DFT results

SrNiSn3 (space group I4mm) by HISS+SOC → theoretical band gap 0.00 eV [experimental value: band gap 0 eV (a metal, no gap)]